compound	system	method	remark	E_th (thermochemical, 0 K) [eV]
gas-phase dissociative ionization e⁻ + tBuCl → CH3CClCH3⁺ + CH3 + 2 e⁻	parent molecule: tert-butyl chloride	ωB97M-V//ωB97X-D3(BJ)	-	10.80
dissociative electron ionisation of an isolated GeCl(OH)3 molecule into Ge(OH)3⁺, atomic chlorine and 2 outgoing electrons	-	r2SCAN-D4//ωB97X-D3(BJ)	not checked against measurements	11.82
reaction SnH2(thf)(g) + e⁻ → SnH2⁻(g) + THF(g)	thf: tetrahydrofuran	B2GP-PLYP-D3(BJ)//ωB97X-D3(BJ)	not checked against measurements	-0.36
gas-phase dissociative ionization e⁻ + SiF2(SMe) → SiF2 + SMe⁺ + 2 e⁻	-	CCSD(T)//ωB97X-D3(BJ)	not checked against measurements	10.81
gas-phase dissociative ionization e⁻ + InMe2(acac) → InMe2⁺ + acac + 2 e⁻	acac: acetylacetonato	r2SCAN-D4//ωB97X-D3(BJ)	not checked against measurements	9.91
gas-phase ion-pair formation e⁻ + GeHMe → GeMe⁺ + H⁻ + e⁻	-	CCSD(T)//ωB97X-D3(BJ)	not checked against measurements	9.20
ionizing collision of an electron with a free MoF5(OH) molecule producing MoF4(OH) + F⁺ + 2e	-	PBE0-D3(BJ)//ωB97X-D3(BJ)	not checked against measurements	20.82
the gas-phase dissociative ionization e⁻ + ZrF4(C2H4) → ZrF4 + C2H4⁺ + 2 e⁻	-	r2SCAN-D4//ωB97X-D3(BJ)	not checked against measurements	10.50
electron-attachment-induced fragmentation of vapor-phase NbOF into NbF⁻ and neutral O	-	ωB97M-V//ωB97X-D3(BJ)	not checked against measurements; a ground state's spin is unsure	6.43
gas-phase dissociative ionization e⁻ + InMe2(PH3) → InMe2 + PH3⁺ + 2 e⁻	-	B2GP-PLYP-D3(BJ)//ωB97X-D3(BJ)	not checked against measurements	9.94
the gas-phase dissociative ionization e⁻ + MoO2H2 → MoO2H + H⁺ + 2 e⁻	-	CCSD(T)//ωB97X-D3(BJ)	not checked against measurements; some of this molecule's thresholds have a large triples correction	16.64
the gas-phase dissociative electron attachment e⁻ + GaCl2(OSiH3) → GaCl(OSiH3) + Cl⁻	-	B2GP-PLYP-D3(BJ)//ωB97X-D3(BJ)	not checked against measurements	0.64
electron-induced fragmentation of gas-phase TiH into H⁺, a neutral titanium atom and 2 outgoing electrons	-	B2GP-PLYP-D3(BJ)//ωB97X-D3(BJ)	not checked against measurements; a ground state's spin is unsure	15.68
gas-phase dissociative ionization e⁻ + Si(SiMe3)F3 → Si(SiMe3)F2 + F⁺ + 2 e⁻	-	ωB97M-V//ωB97X-D3(BJ)	not checked against measurements	24.27
gas-phase ion-pair formation e⁻ + Ta(tBu)Cl4 → TaCl4⁻ + tBu⁺ + e⁻	-	B2GP-PLYP-D3(BJ)//ωB97X-D3(BJ)	not checked against measurements; a ground state's spin is unsure	7.05
electron-impact ion-pair formation from gas-phase ZrH3(SH) yielding ZrH3⁺ and SH⁻	-	PBE0-D3(BJ)//ωB97X-D3(BJ)	not checked against measurements	9.25